{"formula": "LaYNi4Sn2", "sg": "P-6m2", "xc": "HSE06", "remark": "doubtful: it includes the strain energy of another functional's geometry", "formation enthalpy [eV/atom]": -0.55}
{"formula": "Ru2Cu7Al3 intermetallic", "sg": "P3m1, #156", "xc": "PBEsol", "formation enthalpy [eV/atom]": -0.14}
{"formula": "PtCu5Zn6 intermetallic", "sg": "Immm, #71", "xc": "SG4", "remark": "doubtful: it includes the strain energy of another functional's geometry", "formation enthalpy [eV/atom]": -0.18}
{"formula": "Si6CSn4Ge", "sg": "P1, #1", "xc": "WC", "remark": "doubtful: it includes the strain energy of another functional's geometry", "formation enthalpy [eV/atom]": 0.24}
{"formula": "Bi5As3Te6", "sg": "Pm, #6", "xc": "PBEsol", "formation enthalpy [eV/atom]": -0.05}
{"formula": "W3P2N", "sg": "R32, #155", "xc": "PET-MAD-S 1.6 (machine-learned potential)", "formation enthalpy [eV/atom]": -0.11}
{"formula": "Ti3Ir2NiSi3", "sg": "P-62m", "xc": "PBEsol", "formation enthalpy [eV/atom]": -0.83}
{"formula": "La8AgCu2", "sg": "C2/m", "xc": "HSE06", "remark": "doubtful: it includes the strain energy of another functional's geometry", "formation enthalpy [eV/atom]": -0.10}